First-principles data

Calculations on YZr2N3 (I4/mmm) with DFT-r2SCAN yield a plasma energy (minimum over polarisation directions) of 5.33 eV, a ratio of the second-largest to the largest principal plasma energy of 1, a solar absorptance of a flat surface of 26 %, a daylight transmittance at a film thickness of 10 nm of 83 %, a plasmonic quality factor −ε_1/ε_2 at 633 nm of 4.24 and a reflectance at 633 nm of 87 %.

Calculations on Sr7Au5 (C2/m) with r²SCAN+rVV10 yield a plasma energy (minimum over polarisation directions) of 2.33 eV, a ratio of the second-largest to the largest principal plasma energy of 0.95, a solar absorptance of a flat surface of 37 %, a daylight transmittance at a film thickness of 10 nm of 48 %, a plasmonic quality factor −ε_1/ε_2 at 633 nm of 0.97 and a reflectance at 633 nm of 68 %.

With DFT-PBEsol, we obtain for orthorhombic lithium strontium germanide (Li2Sr2Ge3) (Cmcm, no. 63) (wavelength: 633, thickness: 10) a plasma energy (minimum over polarisation directions) of 2.20 eV, a ratio of the second-largest to the largest principal plasma energy of 0.75, a reflectance at 633 nm of 36 %, a plasmonic quality factor −ε_1/ε_2 at 633 nm of 0.00, a CIE L* of 71 and a colour coordinate a* of -6.

Calculations on orthorhombic praseodymium rhenium silicide (PrRe4Si2) (Cmmm, no. 65) (wavelength: 633, thickness: 10) with DFT-PBEsol yield a plasma energy (minimum over polarisation directions) of 2.32 eV, a ratio of the second-largest to the largest principal plasma energy of 0.96, a reflectance at 633 nm of 43 %, a plasmonic quality factor −ε_1/ε_2 at 633 nm of 0.00, a CIE L* of 72 and a colour coordinate a* of 1.

With DFT-r2SCAN, we obtain for cubic zinc indium oxide (ZnIn5O8) (F-43m, no. 216) a plasma energy (minimum over polarisation directions) of 3.04 eV, a ratio of the second-largest to the largest principal plasma energy of 1, a solar absorptance of a flat surface of 69 %, a daylight transmittance at a film thickness of 10 nm of 97 %, a plasmonic quality factor −ε_1/ε_2 at 633 nm of 0.00 and a reflectance at 633 nm of 1 %.

Calculations on half-Heusler MgAuSn (F-43m) with DFT-r2SCAN yield a plasma energy (minimum over polarisation directions) of 6.78 eV, a ratio of the second-largest to the largest principal plasma energy of 1, a solar absorptance of a flat surface of 34 %, a daylight transmittance at a film thickness of 10 nm of 69 %, a plasmonic quality factor −ε_1/ε_2 at 633 nm of 1.34 and a reflectance at 633 nm of 62 %.

With DFT-r2SCAN, we obtain for tetragonal titanium bismuth telluride (Ti3BiTe) (P4/nmm, no. 129) (wavelength: 633, thickness: 10) a plasma energy (minimum over polarisation directions) of 0.58 eV, a ratio of the second-largest to the largest principal plasma energy of 0.66, a reflectance at 633 nm of 48 %, a plasmonic quality factor −ε_1/ε_2 at 633 nm of 0.00, a CIE L* of 74 and a colour coordinate a* of 1.

With DFT-PBEsol, we obtain for trigonal nickel zinc germanide (Ni2Zn2Ge) (P-3m1, no. 164) (wavelength: 555, thickness: 200) a plasma energy (minimum over polarisation directions) of 5.01 eV, a ratio of the second-largest to the largest principal plasma energy of 1, a reflectance at 555 nm of 49 %, a plasmonic quality factor −ε_1/ε_2 at 555 nm of 0.08, a CIE L* of 75.3 and a colour coordinate a* of 4.

Calculations on trigonal yttrium zirconium nitride (Y3Zr2N4) (P-3m1, no. 164) (wavelength: 633, thickness: 10) with DFT-PBEsol yield a plasma energy (minimum over polarisation directions) of 2.01 eV, a ratio of the second-largest to the largest principal plasma energy of 1, a reflectance at 633 nm of 65 %, a plasmonic quality factor −ε_1/ε_2 at 633 nm of 0.81, a CIE L* of 82 and a colour coordinate a* of -5.

Calculations on rhombohedral lithium fluoride (Li3F2) (R-3m, no. 166) with r²SCAN+rVV10 yield a plasma energy (minimum over polarisation directions) of 0.24 eV, a ratio of the second-largest to the largest principal plasma energy of 1, a solar absorptance of a flat surface of 36 %, a daylight transmittance at a film thickness of 10 nm of 97 %, a plasmonic quality factor −ε_1/ε_2 at 633 nm of 8.82 and a reflectance at 633 nm of 65 %.

Calculations on Mn4Co5Ga (R-3m) (wavelength: 300, thickness: 10) with DFT-r2SCAN yield a plasma energy (minimum over polarisation directions) of 0.72 eV, a ratio of the second-largest to the largest principal plasma energy of 1, a reflectance at 300 nm of 57 %, a plasmonic quality factor −ε_1/ε_2 at 300 nm of 0.40, a CIE L* of 75 and a colour coordinate a* of -2.

Calculations on monoclinic lanthanum selenide (La5Se7) (C2/m, no. 12) with DFT-r2SCAN yield a plasma energy (minimum over polarisation directions) of 0.85 eV, a ratio of the second-largest to the largest principal plasma energy of 0.50, a solar absorptance of a flat surface of 77 %, a daylight transmittance at a film thickness of 10 nm of 80 %, a plasmonic quality factor −ε_1/ε_2 at 633 nm of 0.00 and a reflectance at 633 nm of 20 %.

With DFT-PBEsol, we obtain for tetragonal Y4SbSe3 (I4/mmm, no. 139) (wavelength: 633, thickness: 10) a plasma energy (minimum over polarisation directions) of 4.80 eV, a ratio of the second-largest to the largest principal plasma energy of 1, an energy width ΔE of the transparent range above the lowest plasmon resonance of 0.00 eV, a reflectance at 633 nm of 16 %, a plasmonic quality factor −ε_1/ε_2 at 633 nm of 0.00 and a CIE L* of 51.

Calculations on tetragonal lanthanum tantalum nitride (La3Ta2N6) (I4/mmm, no. 139) with DFT-r2SCAN yield a plasma energy (minimum over polarisation directions) of 0.39 eV, a ratio of the second-largest to the largest principal plasma energy of 1, a solar absorptance of a flat surface of 69 %, a daylight transmittance at a film thickness of 10 nm of 66 %, a plasmonic quality factor −ε_1/ε_2 at 633 nm of 0.00 and a reflectance at 633 nm of 23 %.

Calculations on cubic GaTa4Te4Se4 (F-43m, no. 216) with DFT-r2SCAN yield a plasma energy (minimum over polarisation directions) of 0.53 eV, a ratio of the second-largest to the largest principal plasma energy of 1, a solar absorptance of a flat surface of 66 %, a daylight transmittance at a film thickness of 10 nm of 48 %, a plasmonic quality factor −ε_1/ε_2 at 633 nm of 0.00 and a reflectance at 633 nm of 33 %.

Calculations on tetragonal intermetallic MnNiAl2 (P4/mmm, no. 123) (wavelength: 633, thickness: 10) with DFT-r2SCAN yield a plasma energy (minimum over polarisation directions) of 5.12 eV, a ratio of the second-largest to the largest principal plasma energy of 0.82, a reflectance at 633 nm of 47 %, a plasmonic quality factor −ε_1/ε_2 at 633 nm of 0.10, a CIE L* of 72 and a colour coordinate a* of 2.

With DFT-r2SCAN, we obtain for orthorhombic lead mercury selenide (PbHgSe) (Cmme, no. 67) (wavelength: 555, thickness: 200) a plasma energy (minimum over polarisation directions) of 2.59 eV, a ratio of the second-largest to the largest principal plasma energy of 0.92, a reflectance at 555 nm of 52 %, a plasmonic quality factor −ε_1/ε_2 at 555 nm of 0.00, a CIE L* of 77.4 and a colour coordinate a* of -1.

With DFT-r2SCAN, we obtain for Ba6Ti7Ta9O42 (Cm) a plasma energy (minimum over polarisation directions) of 0.85 eV, a ratio of the second-largest to the largest principal plasma energy of 0.76, a solar absorptance of a flat surface of 86 %, a daylight transmittance at a film thickness of 10 nm of 93 %, a plasmonic quality factor −ε_1/ε_2 at 633 nm of 0.00 and a reflectance at 633 nm of 15 %.

Calculations on FeB-type TiSi (wavelength: 633, thickness: 10) with DFT-r2SCAN yield a plasma energy (minimum over polarisation directions) of 2.49 eV, a ratio of the second-largest to the largest principal plasma energy of 0.98, a reflectance at 633 nm of 52 %, a plasmonic quality factor −ε_1/ε_2 at 633 nm of 0.00, a CIE L* of 76 and a colour coordinate a* of 1.

With DFT-r2SCAN, we obtain for tetragonal magnesium titanium nitride (MgTi4N5) (I4/m, no. 87) (wavelength: 633, thickness: 10) a plasma energy (minimum over polarisation directions) of 4.29 eV, a ratio of the second-largest to the largest principal plasma energy of 0.67, an energy width ΔE of the transparent range above the lowest plasmon resonance of 0.14 eV, a reflectance at 633 nm of 61 %, a plasmonic quality factor −ε_1/ε_2 at 633 nm of 1.20 and a CIE L* of 62.

With DFT-r2SCAN, we obtain for Sc5Se4S (I4/m) a plasma energy (minimum over polarisation directions) of 2.56 eV, a ratio of the second-largest to the largest principal plasma energy of 0.47, a solar absorptance of a flat surface of 43 %, a daylight transmittance at a film thickness of 200 nm of 0.00 %, a plasmonic quality factor −ε_1/ε_2 at 555 nm of 0.61 and a reflectance at 555 nm of 40 %.

Calculations on cubic scandium zirconium nitride (ScZr3N) (Pm-3m, no. 221) (wavelength: 633, thickness: 10) with DFT-PBEsol yield a plasma energy (minimum over polarisation directions) of 3.73 eV, a ratio of the second-largest to the largest principal plasma energy of 1, a reflectance at 633 nm of 53 %, a plasmonic quality factor −ε_1/ε_2 at 633 nm of 0.19, a CIE L* of 74 and a colour coordinate a* of 4.

With DFT-PBEsol, we obtain for rhombohedral palladium germanide (Pd3Ge4) (R-3m, no. 166) (wavelength: 633, thickness: 10) a plasma energy (minimum over polarisation directions) of 5.23 eV, a ratio of the second-largest to the largest principal plasma energy of 1, a reflectance at 633 nm of 60 %, a plasmonic quality factor −ε_1/ε_2 at 633 nm of 0.39, a CIE L* of 82 and a colour coordinate a* of 0.00.

With DFT-r2SCAN, we obtain for hexagonal iron gallium silicide (Fe3GaSi2) (P6/mmm, no. 191) (wavelength: 413, thickness: 10) a plasma energy (minimum over polarisation directions) of 2.11 eV, a ratio of the second-largest to the largest principal plasma energy of 0.63, a reflectance at 413 nm of 43 %, a plasmonic quality factor −ε_1/ε_2 at 413 nm of 0.00, a CIE L* of 79 and a colour coordinate a* of -2.

Calculations on monoclinic scandium selenide (Sc3Se4) (C2/m, no. 12) with r²SCAN+rVV10 yield a plasma energy (minimum over polarisation directions) of 2.34 eV, a ratio of the second-largest to the largest principal plasma energy of 0.96, a solar absorptance of a flat surface of 68 %, a daylight transmittance at a film thickness of 10 nm of 60 %, a plasmonic quality factor −ε_1/ε_2 at 633 nm of 0.00 and a reflectance at 633 nm of 23 %.

Calculations on Sc2TiN3 (P-3m1) with DFT-r2SCAN yield a plasma energy (minimum over polarisation directions) of 2.97 eV, a ratio of the second-largest to the largest principal plasma energy of 1, a solar absorptance of a flat surface of 56 %, a daylight transmittance at a film thickness of 10 nm of 67 %, a plasmonic quality factor −ε_1/ε_2 at 633 nm of 0.00 and a reflectance at 633 nm of 19 %.

With DFT-r2SCAN, we obtain for α-WB (I4_1/amd, no. 141) (wavelength: 633, thickness: 10) a plasma energy (minimum over polarisation directions) of 4.95 eV, a ratio of the second-largest to the largest principal plasma energy of 1, a reflectance at 633 nm of 61 %, a plasmonic quality factor −ε_1/ε_2 at 633 nm of 0.03, a CIE L* of 83 and a colour coordinate a* of -2.

With DFT-r2SCAN, we obtain for hexagonal zirconium aluminum carbide (Zr3Al3C5) (P6_3/mmc, no. 194) a plasma energy (minimum over polarisation directions) of 0.53 eV, a ratio of the second-largest to the largest principal plasma energy of 1, a solar absorptance of a flat surface of 59 %, a daylight transmittance at a film thickness of 200 nm of 1 %, a plasmonic quality factor −ε_1/ε_2 at 555 nm of 0.00 and a reflectance at 555 nm of 26 %.

Calculations on monoclinic vanadium iron arsenide (VFeAs2) (P2_1/m, no. 11) (wavelength: 633, thickness: 10) with DFT-r2SCAN yield a plasma energy (minimum over polarisation directions) of 1.56 eV, a ratio of the second-largest to the largest principal plasma energy of 0.99, a reflectance at 633 nm of 47 %, a plasmonic quality factor −ε_1/ε_2 at 633 nm of 0.00, a CIE L* of 74 and a colour coordinate a* of -1.

With DFT-r2SCAN, we obtain for Nb4AlC2 (P63/mmc) (wavelength: 633, thickness: 10) a plasma energy (minimum over polarisation directions) of 1.30 eV, a ratio of the second-largest to the largest principal plasma energy of 1, a reflectance at 633 nm of 54 %, a plasmonic quality factor −ε_1/ε_2 at 633 nm of 0.00, a CIE L* of 77 and a colour coordinate a* of -1.

Calculations on orthorhombic Ca3Sb2O (Cmcm, no. 63) with r²SCAN+rVV10 yield a plasma energy (minimum over polarisation directions) of 0.15 eV, a ratio of the second-largest to the largest principal plasma energy of 0.72, a solar absorptance of a flat surface of 47 %, a daylight transmittance at a film thickness of 10 nm of 87 %, a plasmonic quality factor −ε_1/ε_2 at 633 nm of 0.00 and a reflectance at 633 nm of 41 %.

With DFT-PBEsol, we obtain for hexagonal palladium indium telluride (Pd2InTe) (P-6m2, no. 187) (wavelength: 633, thickness: 10) a plasma energy (minimum over polarisation directions) of 3.95 eV, a ratio of the second-largest to the largest principal plasma energy of 1, a reflectance at 633 nm of 58 %, a plasmonic quality factor −ε_1/ε_2 at 633 nm of 0.06, a CIE L* of 81 and a colour coordinate a* of -3.